- BaPdF4 [P4/mbm], element: F: an NMR calculation (GIPAW in r²SCAN-L, calibrated on measured shifts) average ¹⁹F chemical shift -354 ppm